First-principles data

At the r²SCAN ΔSCF level, an Al monovacancy complexed with Hf on the Al site in alpha-Al2O3 (charge -2, atom: Hf with 6 O at 1.89 to 2.24 Å, part of the defect) (remark: such values missed their lab check, which had only other elements; the frozen core may make Hf's shifts 10 to 20% too large) shows a core-level Hf 4f binding-energy shift (relative to Hf on Al's site at charge +1) of -1.17 eV, an initial-state part of the Hf 4f shift (relative to Hf on Al's site at charge +1) of -1.15 eV and a final-state (screening) part of the Hf 4f shift (relative to Hf on Al's site at charge +1) of -0.02 eV.
According to PBEsol ΔSCF on r²SCAN geometries, S on O's site next to interstitial Li in monoclinic HfO2 [P21/c] (charge +1, on the O site with 3 Hf at 2.04 to 2.14 Å, atom: Hf with 6 O at 2.03 to 2.41 Å, 1 S at 2.37 Å and 1 Li at 2.49 Å, 2.4 Å from the defect) (remark: such values missed their lab check, which had only other elements; the frozen core may make Hf's shifts 10 to 20% too large) has a core-level Hf 4f binding-energy shift (relative to the perfect crystal) of -0.11 eV.
At the PBEsol ΔSCF on HSE06 geometries level, a Hf atom (bonded to 5 O at 1.95 to 2.12 Å; 2.1 Å from the defect's centre; 1.7 Å into the monoclinic HfO2 from the interface) at an O vacancy (charge +2; 3.5 Å into the monoclinic HfO2 from the interface) in a stack of monoclinic HfO2(001) slab supported on non-crystalline SiO2 (remark: atoms' shifts narrowly missed their lab check; one small model of the interface; atoms move off their sites; the defect has rebonded away from its first site; the frozen core made Hf's shifts 21% too large in test molecules) shows a core-level Hf 4f binding-energy shift (relative to the mean line inside the monoclinic HfO2 without the defect) of 1.01 eV, an initial-state part of the Hf 4f shift (relative to the mean line inside the monoclinic HfO2 without the defect) of 0.92 eV and a final-state (screening) part of the Hf 4f shift (relative to the mean line inside the monoclinic HfO2 without the defect) of 0.09 eV.
At the r²SCAN ΔSCF on HSE06 geometries level, a Hf atom (bonded to 7 O at 1.93 to 2.40 Å; bonded to the added O; 3.9 Å into the amorphous HfO2 from the interface) at interstitial O (charge +1; spin moment 1 μB; 4.2 Å into the amorphous HfO2 from the interface) in a stack of amorphous InGaZnO4 with an amorphous HfO2 overlayer (remark: atoms' shifts narrowly missed their lab check; one small model of the interface; the mean of any spin-split line; includes a wider rearrangement of the stack; atoms move off their sites; the frozen core made Hf's shifts 21% too large in test molecules) shows a core-level Hf 4f binding-energy shift (relative to the same atom without the defect) of -0.29 eV.